According to DFT (r2SCAN), CoRu2Zn (P-6m2) has a B_0 of 226 GPa.

At the DFT (r2SCAN) level, Pt5GaAs (P4/mmm) shows a B_0 of 216 GPa.

At the DFT (r2SCAN) level, KSm3Cu8Si8 (P4/mmm) shows a B_0 of 107 GPa.

According to DFT (r2SCAN), NaTa7W6Bi2 (P4/mmm) has a B_0 of 119 GPa.

At the DFT (r2SCAN) level, rhombohedral Al₂Y₂SrGe₂Te₃ (R3m) shows a B_0 of 28 GPa.

At the DFT (r2SCAN) level, monoclinic Cu₃Zr₆P₈ (Pm) shows a B_0 of 128 GPa.

According to r2SCAN+rVV10, orthorhombic Zn₂CdMg₂Se₅ (Imm2) has a B_0 of 57 GPa.

According to r2SCAN+rVV10, tetragonal Ga₄BaK₂Si₈Te₂₄ (P422) has a B_0 of 16 GPa.

According to DFT (r2SCAN), orthorhombic Cu₃SeI₂ (Imm2) has a B_0 of 49 GPa.

According to r2SCAN+U, Mg2MnGeO6 (R3) has a B_0 of 203 GPa.

At the DFT (r2SCAN) level, orthorhombic ZnZr₂Si₂ (Pmmn) shows a B_0 of 119 GPa.

At the r2SCAN+rVV10 level, rhombohedral As₂Te₂S (R3̄m) shows a B_0 of 37 GPa.